First-principles data

amorphous InGaZnO4 of low density (5.53 g/cm³), O atom (neighbours Zn at 1.95 Å (which has 4 O), Zn at 1.95 Å (4 O), Zn at 2.02 Å (4 O), Zn at 2.04 Å (4 O); 3.45 Å from the defect) at an O vacancy (charge 0; the missing O was bonded to 1 In, 1 Ga and 1 Zn; nearest metals Zn at 1.4 Å, Ga at 1.7 Å, In at 1.9 Å, Zn at 2.8 Å and Zn at 3.4 Å) by r²SCAN (remark: not checked against measurements; a learned potential made the glass; with the core hole its sign may differ) => initial-state O 1s core-level shift (CLS) from the mean O binding energy in the defect-free film 0.16 eV, initial-state O 1s core-level shift (CLS) from the same atom's binding energy in the pristine structure -0.22 eV